Simulation summary

When CuTeSeCl in P2$_{1}$/c is calculated with r2SCAN+D4, the net magnetization is 0.0 μB/atom. When AgCdCrF$_{5}$ in Pmmm is calculated with r2SCAN+U, the net magnetization is 0.0 μB/atom. When Li3ZnGe in R3m is calculated with DFT-r2SCAN, the net magnetization is 0.0 μB/atom. We ran r2SCAN+U+rVV10 on KFeSiO$_{4}$ in P6$_{3}$ and found that its net magnetization is 0.0 μB/atom. When Y$_{2}$MnCrO$_{7}$ in Imma is calculated with DFT-HSE06, the net magnetization is 0.5 μB/atom. We ran DFT-PBE on L12 TiCo$_{3}$ and found that its net magnetization is 0.7 μB/atom. When YCoB$_{4}$ in Cmmm is calculated with DFT-r2SCAN, the net magnetization is 0.0 μB/atom. We ran DFT-r2SCAN on MnFe$_{2}$Co in F-43m and found that its net magnetization is 2.6 μB/atom. When Th$_{3}$Ni$_{3}$Bi$_{4}$ in I-43d is calculated with r2SCAN+rVV10, the net magnetization is 0.0 μB/atom. We ran DFT-PBE on Ti2FeAl in P4/mmm and found that its net magnetization is 0.0 μB/atom. When WMoO6 in Pmn21 is calculated with DFT-PBE, the net magnetization is 0.0 μB/atom. We ran DFT-r2SCAN on Gd$_{2}$O$_{2}$(SeO$_{4}$) in I-42m and found that its net magnetization is 0.0 μB/atom. We ran DFT-PBE on Ba$_{2}$SrV$_{2}$O$_{8}$ in P-3 and found that its net magnetization is 0.0 μB/atom. When FeF3 in Fd-3m is calculated with DFT-r2SCAN, the net magnetization is 0.0 μB/atom. When CaPbCdCl$_{6}$ in P-6 is calculated with r2SCAN+rVV10, the net magnetization is 0.0 μB/atom. We ran DFT-PBE on chromium(II,III) fluoride (Cr$_{2}$F$_{5}$) in Imma and found that its net magnetization is 0.0 μB/atom.